crystal; symmetry; method; remark; magnetic moment [μB per atom]
Li24Nb7PO32; R3m; HSE06; -; 0.0
orthorhombic Cu4Te5Se; Pmmn; r2SCAN; -; 0.0
monoclinic CdCu2GeTeSe3; Cm; r²SCAN+rVV10; -; 0.0
langasite-type SnGa5La3O14; -; HSE06; -; 0.0
Li4Ba3Sn8; C2/m; r²SCAN+rVV10; -; 0.0
ScNi12Sn3; P4/mmm; r2SCAN; the magnetic order is undecided; 0.1
tetragonal InNiHo2; P4/mmm; r2SCAN; 4f moments left out; 0.0
orthorhombic Pb2CaO3; Pnma; r2SCAN; -; 0.0
orthorhombic Ag2GeS3; Cmc21; HSE06; -; 0.0
hexagonal ScTlS2; P63/mmc; r²SCANh; -; 0.0
Ba2LuO4; I4/mmm; r2SCAN; -; 0.1
BaTi6O13; P-1; r2SCAN; -; 0.0
monoclinic Dy5SiS5; C2/m; r2SCAN; 4f moments left out; 0.0
Zr3Cu2Zn; Fd-3m; r2SCAN; -; 0.0
rhombohedral GeSb2S4; R3m; vdW-DF-cx; -; 0.0
orthorhombic Al2InN3; Cmc21; HSE06+D3; -; 0.0
orthorhombic Au3Ca2Ba3; Cmcm; r2SCAN; -; 0.0
tetragonal RhTa2H2; I4/mmm; PBEsol; -; 0.0
tetragonal Au3AsS4; I-42m; r2SCAN; -; 0.0
Zr6Sb2N; C2/m; r2SCAN; -; 0.0
hexagonal calcium indate; P-6; HSE06; -; 0.0
orthorhombic RhVAs; Pnma; r2SCAN; -; 0.0
Be8SnSi7As4P12; P1; HSE06; -; 0.0
tetragonal In3Sc7N2; I4/mmm; r2SCAN; -; 0.0
trigonal Cu15Te8; P3m1; PBEsol; -; 0.0
wurtzite aluminum arsenide; P63mc; HSE06+D3; -; 0.0
Sc2SbP; R-3m; r2SCAN; -; 0.0
triclinic MoIrSb4C6O6F26; P1; r²SCAN+rVV10; the magnetic order is undecided; 0.0
KCdI3; Pnma; HSE06; -; 0.0
tetragonal Ga3Cu2Zr2; I4/mmm; r2SCAN; -; 0.0
hexagonal Hf3TlN2; P63/mmc; r2SCAN; -; 0.0
AgMg2InS4; Pmn21; r²SCAN+rVV10; -; 0.0